Simulation summary

Q: What does r²SCAN give for AuTe₂I (space group Pmma) (+2.4% biaxial strain in (001), no Poisson relaxation) (remark: doubtful)?
A: The electronic density of states near the Fermi level (within about 0.2 eV) is 0.125 states/eV per atom.

Q: What does PBE give for CdZnO2 (space group P-4m2) (+1% biaxial strain in the (100) plane)?
A: The elastic strain energy is 1.345 meV per atom and the average in-plane stress (tensile positive) is 1.613 GPa.

Q: What does PBEsol give for FeTe (iron telluride) (space group Cmcm) (remark: not the ground state)?
A: The electronic density of states near the Fermi level (within about 0.4 eV) is 1.320 states/eV per atom and the maximum spin magnetic moment on a single atom is 1.393 μB.
Experiment gives FeTe (P4/nmm) an ordered moment of 2.3 μB (for Fe, approximate).

Task: estimate the PET-OMAD-S (machine-learned potential) result for GaAlO₃ (gallium aluminum oxide) (space group R32).
Answer: V/N 9.1 Å3/atom

Task: estimate the PBEsol result for HFeS2 (space group Cmcm) (at 3 GPa) (remark: doubtful).
Answer: unit-cell parameter a 3.302 angstrom, unit cell dimension b 14.56 angstrom, lattice parameter c 4.335 angstrom, density 3.856 g/cm³, mean nearest-neighbour (NN) spacing 1.902 angstrom and d_min(H–first shell) 1.610 angstrom

Task: estimate the PET-OMat-S (machine-learned potential) result for Ta₂SiN (space group P4/mmm).
Answer: lowest zone-center optical phonon frequency (negative if imaginary) -186.8 1/cm

Task: estimate the r²SCAN result for a sheet of Sn2ZrPtS4Se4 (+0.75% uniaxial strain in its plane, at right angles to a shortest lattice vector).
Answer: unit-cell parameter a 7.378 angstrom, unit cell dimension b 13.02 angstrom, mean nearest-neighbour (NN) spacing 2.533 angstrom, thickness t measured between outermost atomic centres 3.284 angstrom, d_min(Se–first shell) 2.526 angstrom and distance from selenium to the furthest atom in its first coordination sphere 2.710 angstrom

Q: What does PET-MAD-S 1.6+D3(BJ) (machine-learned potential) give for Mg3WO6 (space group R-3)?
A: The Voigt–Reuss–Hill shear modulus is 72.63 GPa, the modulus of elasticity (Hill average) is 186.8 GPa, the C11 is 255.0 GPa, the C12 is 98.15 GPa, the C13 is 99.39 GPa and the C33 is 212.2 GPa.

Task: estimate the PET-OMat-S (machine-learned potential) result for AsAl₂BN₄ (space group Pm).
Answer: lowest zone-center optical phonon frequency (negative if imaginary) 132.9 1/cm

Q: What does PBE give for LiSbF₄ (space group R3̄m)?
A: The V/N is 13.5 Å3/atom.

Q: What does HSE06 give for PbCdSeTe (space group R3m)?
A: The calculated smallest valence-to-conduction band gap at the same k-point is 1.249 eV.

Q: What does PBEsol give for Re₃MoO₁₂ (rhenium molybdenum oxide) (space group P4/mmm)?
A: The V/N is 13.4 Å3/atom.